DFT results

W (Pm$\bar{3}$n) (A15 structure, (001)[010] shear, all other stress components relaxed) was studied in DFT-r2SCAN, where its W–W distance for the most elongated W–W neighbor pair under 17.5% shear strain equals 3.063 Å, its W–W distance for the most elongated W–W neighbor pair under 21% shear strain equals 3.113 Å, its W–W distance for the most elongated W–W neighbor pair under 24.5% shear strain equals 3.161 Å, its W–W distance for the most elongated W–W neighbor pair under 28% shear strain equals 3.204 Å, its W–W distance for the most elongated W–W neighbor pair under 31.5% shear strain equals 3.247 Å and its W–W distance for the most elongated W–W neighbor pair under 35% shear strain equals 3.294 Å.